Computed values

DD-r²SCANH with spin-orbit coupling predicts that Tl2Hf(BO3)2 in R-3m has a theoretical electronic band gap of 5.51 eV. hybrid DFT (HSE06) gives Cs2PtXe2 in I-42d a theoretical electronic band gap of 1.68 eV. hybrid DFT (HSE06) predicts that Sr3B4O6F6 in C2 has a theoretical electronic band gap of 7.93 eV. r²SCAN+rVV10 gives LiCdI3 in Pm a theoretical electronic band gap of 2.68 eV.